DFT results

DFT-LDA run on Nb2In (I4/mmm) finished: volume = 18.6 Å³/atom